DFT results

MoTa₁₂O₃₃ (space group C2), (201̄) surface plane by r²SCAN+rVV10 (remark: may be polar) => surface energy per unit area 1.37 J m-2
epsilon-silver vanadium oxide, (401̄) surface plane by DFT-r2SCAN => surface energy per unit area 0.40 J m-2
Cd₁₂Nd (space group I4/mmm), (101) surface plane by DFT-r2SCAN => surface energy per unit area 0.67 J m-2
CoFe₄V (space group P3m1), (101̄2) surface plane by DFT-r2SCAN => surface energy per unit area 2.80 J m-2
Nb₂ThCaO₈ (space group C2), (221̄) surface plane by DFT-r2SCAN => surface energy per unit area 1.08 J m-2
Zn₅Fe₃ (space group P4/mmm), (001) surface plane by DFT-r2SCAN => surface energy per unit area 1.04 J m-2
lithium potassium sulfate (space group Pna2₁), (121) surface plane by DFT-r2SCAN => surface energy per unit area 0.41 J m-2
ordered K₀.₆₂₅Na₀.₃₇₅Ta₀.₆₂₅Nb₀.₃₇₅O₃ (space group P1), (101̄) surface plane by DFT-r2SCAN => surface energy per unit area 1.20 J m-2
ordered Mg₀.₈Zn₀.₂Se (space group P2₁), (102) surface plane by DFT-r2SCAN => surface energy per unit area 0.47 J m-2
Zn₄Ni₃Li₂ (space group P3̄m1), (101̄2) surface plane, nonmagnetic calculation by DFT-r2SCAN => surface energy per unit area 1.35 J m-2
Ir₅TiSc₂B₂ (space group P4/mbm), (201) surface plane by DFT-r2SCAN => surface energy per unit area 2.37 J m-2
Ru₃Si (space group Fm3̄m), (221) surface plane by DFT-r2SCAN (remark: perhaps lowered by a distortion) => surface energy per unit area 1.92 J m-2
FeCa₂SbO₆ (space group P2₁/m), (010) surface plane by DFT-r2SCAN => surface energy per unit area 1.28 J m-2
hafnium digermanide (space group P6₂22), (101̄0) surface plane by DFT-r2SCAN => surface energy per unit area 1.42 J m-2
AlSc₃ (space group P6₃/mmc), (101̄0) surface plane by DFT-r2SCAN => surface energy per unit area 1.42 J m-2
GaNi₃Nb₂ (space group P6₃/mmc), (101̄3) surface plane by DFT-r2SCAN => surface energy per unit area 2.36 J m-2
Sn₇Mn₅ (space group I4mm), (301) surface plane by DFT-r2SCAN => surface energy per unit area 0.78 J m-2
lithium nickel vanadate (space group Imma), (121) surface plane by r²SCAN+U => surface energy per unit area 1.01 J m-2
Al₄FeSi (space group I4/mcm), (114) surface plane, nonmagnetic calculation by DFT-r2SCAN => surface energy per unit area 1.52 J m-2
InZnON (space group Pca2₁), (010) surface plane by DFT-r2SCAN => surface energy per unit area 0.90 J m-2
palladium diantimonide (space group Pa3̄), (100) surface plane by DFT-r2SCAN => surface energy per unit area 0.61 J m-2
rock-salt ScP (space group Fm-3m), (100) surface by DFT-r2SCAN => surface energy per unit area 0.84 J m-2
Zr3O3N2 (space group Cmcm), (110) surface by r²SCAN+rVV10 => surface energy per unit area 1.33 J m-2
PdMg₃ (space group P6₃/mmc), (112̄0) surface plane by DFT-r2SCAN => surface energy per unit area 0.95 J m-2